HISS gives the C_{O}-Liᵢ associate in alpha-quartz silica (spin state with total moment 2 μB for defect charge +1 and 1 μB for defect charge 0, metastable form of the defect at charge 0) (remark: the pair isn't bound at some charges; such values missed their lab check) an emission linewidth at 0 K for electron capture by the +1 charge state of 0.73 eV and an emission linewidth at 0 K for hole capture by the 0 charge state of 0.71 eV.